Simulation summary

Crystal & Symmetry & System & measured & Functional & Remark & Result \\
\hline
rutile (titania) & - & -2.4% axial strain along [001] at fixed cross-section & unstrained TiO2 (anatase, I41/amd): hole mass 0.8 m_e & PBE+U & - & hole mass (harmonic mean over directions) 2.257 m_e; energy relative to the unstrained cell 9.212 meV/atom; uniaxial stress, positive in tension -11.42 GPa \\
Li3Ag3Cl5Br & P3m1 & - & - & DFT-PBEsol & doubtful & hole mass (harmonic mean over directions) 0.887 m_e \\
cadmium lead oxide CdPbO$_2$ & P4mm, No. 99 & at a pressure of 4.5 GPa & - & DFT-PBE & - & hole mass (harmonic mean over directions) 0.378 m_e \\
ordered Sn$_{0.5}$Si$_{0.5}$O$_2$ & P$\bar{4}$2$_1$m, No. 113 & +1.5% biaxial strain parallel to (001) & - & PBE+D3 & - & hole mass (harmonic mean over directions) 1.688 m_e \\
Ga3AlN4 & Pm & - & - & PBE+D3 & - & hole mass (harmonic mean over directions) 0.533 m_e \\
ordered SnGe$_{0.5}$Si$_{1.5}$N$_4$ & Pm, No. 6 & - & - & DFT-r2SCAN & doubtful & hole mass (harmonic mean over directions) 2.287 m_e \\
bismuth indate & C2/m, No. 12 & - & - & vdW-DF-cx & - & hole mass (harmonic mean over directions) 0.943 m_e \\
ordered Mg$_{0.25}$Cd$_{0.5}$Zn$_{0.25}$Se & I$\bar{4}$, No. 82 & +2.4% biaxial strain parallel to (001) & - & DFT-PBE & - & hole mass (harmonic mean over directions) 0.256 m_e; energy relative to the unstrained cell 4.195 meV/atom; mean in-plane stress, positive in tension 1.077 GPa \\
RbNaO8I2 & R3m & - & - & PBE+D3(BJ) & doubtful & hole mass (harmonic mean over directions) 3.194 m_e \\
ordered InGa$_{0.5}$Al$_{0.5}$O$_3$ & R3, No. 146 & - & - & DFT-r2SCAN & - & hole mass (harmonic mean over directions) 1.956 m_e \\
quartz-type germania & - & -0.75% biaxial strain parallel to (11$\bar{2}$0) & - & DFT-PBE & doubtful & hole mass (harmonic mean over directions) 4.325 m_e \\
ordered Sn$_{0.5}$Ge$_{0.5}$O & Pmn2$_1$, No. 31 & - & - & rev-vdW-DF2 & - & hole mass (harmonic mean over directions) 0.639 m_e \\
Tl2ZnTiS4 & C2/m & - & - & GLLB-SC & - & hole mass (harmonic mean over directions) 0.630 m_e \\
lanthanum copper titanium oxide LaCuTi$_2$O$_6$ & P4/mmm, No. 123 & - & - & DFT-PBEsol & doubtful & hole mass (harmonic mean over directions) 3.661 m_e \\
demicheleite-(Br) (bismuth sulfide bromide) & - & under uniaxial strain of +1.2% in the [010] direction & - & DFT (LDA) & doubtful & hole mass (harmonic mean over directions) 1.122 m_e \\
gallium aluminum nitride Ga$_2$AlN$_3$ & P6$_3$mc, No. 186 & - & - & PW91 & - & hole mass (harmonic mean over directions) 0.588 m_e \\
B20 ruthenium monosilicide & - & - & - & DFT-PBE & doubtful: the gap is so narrow that the bands may be inverted & hole mass (harmonic mean over directions) 1.119 m_e \\
B3NP2 & Imm2 & +1% biaxial strain in the (100) plane & - & GLLB-SC & - & hole mass (harmonic mean over directions) 0.299 m_e \\
lithium silver tantalum oxide LiAgTa$_2$O$_6$ & R3, No. 146 & -0.5% biaxial strain parallel to (0001) & - & DFT-PBE & doubtful & hole mass (harmonic mean over directions) 1.835 m_e \\
Li$_8$S$_3$O & Pm$\bar{3}$m, No. 221 & +1.5% biaxial strain parallel to (001) & - & DFT-r2SCAN & - & hole mass (harmonic mean over directions) 0.828 m_e \\
ordered Ga$_{0.5}$Al$_{0.5}$As & P3m1, No. 156 & at a pressure of 0.5 GPa & - & MS2 & - & hole mass (harmonic mean over directions) 0.196 m_e \\
ordered Sc$_{0.5}$In$_{0.25}$Al$_{0.25}$N & Cm, No. 8 & at a pressure of 10 GPa & - & r²SCAN+D3(BJ) & - & hole mass (harmonic mean over directions) 0.562 m_e \\
ordered Ga$_{0.5}$Al$_{0.5}$P$_{0.5}$Sb$_{0.5}$ & I2$_1$2$_1$2$_1$, No. 24 & - & - & DFT-PBEsol & - & hole mass (harmonic mean over directions) 0.143 m_e \\
Sn2ZrTiO6 & Pmm2 & +1.5% uniaxial strain along [010] & - & DFT-PBEsol & doubtful & hole mass (harmonic mean over directions) 0.479 m_e \\
2H-molybdenum ditelluride & - & at a pressure of 1 GPa & - & DFT-PBEsol & - & hole mass (harmonic mean over directions) 1.467 m_e \\
Pb3ZrTi2O9 & Pm & - & - & DFT (LDA) & doubtful & hole mass (harmonic mean over directions) 0.513 m_e \\
cotunnite-type strontium hydride & Pnma, No. 62 & -2.4% biaxial strain parallel to (001) & - & RPBE & - & hole mass (harmonic mean over directions) 2.986 m_e \\
TeF4 & P212121 & - & - & PBE+D3(BJ) & - & hole mass (harmonic mean over directions) 0.692 m_e \\
ordered W$_{0.25}$Mo$_{0.75}$O$_3$ & Pm, No. 6 & +1.5% axial strain along [100] at fixed cross-section & - & rVV10 & - & hole mass (harmonic mean over directions) 1.840 m_e; energy relative to the unstrained cell 1.466 meV/atom; uniaxial stress, positive in tension 2.334 GPa \\
TiGe$_2$O$_6$ & C2, No. 5 & -3% biaxial strain parallel to (010) & - & DFT-PBE & doubtful & hole mass (harmonic mean over directions) 4.473 m_e \\
dicesium trisulfide & Cmc2$_1$, No. 36 & - & - & DFT-PBE & - & hole mass (harmonic mean over directions) 3.825 m_e \\
ordered Cs$_{0.5}$K$_{0.5}$Br & P$\bar{3}$m1, No. 164 & - & - & DFT-r2SCAN & - & hole mass (harmonic mean over directions) 1.583 m_e \\